First-principles data

| formula | case | method | remark | quadrupole coupling C_Q of ¹⁷O [MHz] |
|---|---|---|---|---|
| amorphous InGaZnO4 (cooled at 270 K/ps) | O atom (bonded to 3 Zn; 3.12 Å from the defect) at interstitial H (charge +1; as a hydroxyl; nearest metals Zn at 2.4 Å, Zn at 2.6 Å, In at 2.7 Å, Ga at 3.0 Å and In at 3.0 Å) | LAK on r²SCAN geometries | such values missed their lab check; a learned potential made the glass; includes a lasting rearrangement of the glass | 4.45 |